First-principles data

According to r2SCAN with HSE06 band edges, magnesium-site manganese in tilasite (CaMg(AsO4)F) has a zero phonon line (electron capture at charge +1) of 3.21 eV, a relaxation energy (electron capture at charge +1) of 1.59 eV, a mean phonon energy (electron capture at charge +1) of 70 meV, a lower bound on the Huang Rhys factor (electron capture at charge +1) of 22.7, a classical barrier to nonradiative capture (electron capture at charge +1) of 0.42 eV and an emission peak if radiative (electron capture at charge +1) of 1.63 eV.
According to r2SCAN, F_i diffusion in germanium dioxide (GeO2) (α-quartz, q=+1) (remark: this method missed its lab check) has a migration barrier (along [0 0 1]) of 0.99 eV.
At the r2SCAN level, the (001) surface of Ta4VMn5 [P4/mmm] (ending in Mn over V) shows a work function of 3.83 eV.
According to HSE06, antimony-site carbon in half-Heusler ScPdSb has a transition level above valence band (0/-1) of 0.02 eV and a transition level below conduction band (0/-1) of 0.45 eV.
At the r2SCAN+rVV10 with HSE06 band edges level, Sr on Ag's site in AgMg2InSe4 [I-42m] (in the growth that favours it most) shows a formation energy with Fermi level in mid gap of 1.25 eV.
According to r2SCAN, a La5Ge3(10-10) slab [P63/mcm] (outermost layer La, subsurface La and Ge) has a work function of 2.81 eV.
According to r2SCAN, a randomly substituted solid solution of MnxSc1−xNi (x = 0.5) [Pm-3m] has a mixing energy of 41.2 meV/atom, an interaction parameter of 0.330 eV per shared site, a net spin moment of 1.20 μB/atom, a density of 6.47 g/cm³ and a volume above Vegard's law of 0.0 %.
According to HSE06, the hydrogen interstitial in zeta-niobium pentoxide (remark: further charges may be stable) has a zero phonon line (hole capture at charge 0) of 3.56 eV, a relaxation energy (hole capture at charge 0) of 0.75 eV, an emission peak if radiative (hole capture at charge 0) of 2.81 eV and an emission width at 300 K (hole capture at charge 0) of 0.66 eV.
At the r2SCAN with HSE06 band edges level, a vacancy on the sulfur sublattice in YCuTeS [P21/c] (defect formation energy minimized over growth conditions) (remark: further charges may be stable) shows a formation energy with Fermi level in mid gap of 2.35 eV.
According to r2SCAN, a face-centered cubic platinum(111) slab (outermost layer Pt, subsurface Pt) has a tensile surface stress averaged over directions of 5.6 N/m.
Measurements on AlN (P63mc) find a defect level below the conduction band of 250 meV, or 0.25 eV (for Si, donor) and a defect level below the conduction band of 250 meV (for Si, donor, activation energy). At the HSE06 level, nitrogen-site silicon in zinc-blende aluminum nitride (remark: further charges may be stable) shows a transition level above valence band (+3/+2) of 1.31 eV, a transition level below conduction band (+3/+2) of 3.24 eV, a transition level above valence band (+2/+1) of 1.49 eV, a transition level below conduction band (+2/+1) of 3.06 eV, a transition level above valence band (+1/0) of 2.25 eV and a transition level below conduction band (+1/0) of 2.30 eV.
According to r2SCAN, a La2Zn17(10-11) slab [R-3m] (outermost layer a half layer of Zn, subsurface LaZn2) has an outer atoms move out from slab middle (Zn) of -0.34 Å.